Simulation summary

compound; space group; method; a-axis length [Å]; unit cell dimension b [Å]; unit cell dimension c [Å]; density ρ [g/cm^3]; mean nearest-neighbour (NN) spacing [Å]; β (conventional cell) [degrees]
O5 Sn1 W1; No. 6; GGA-PBEsol; 3.795; 3.777; 6.730; 6.650; 1.897; 98.03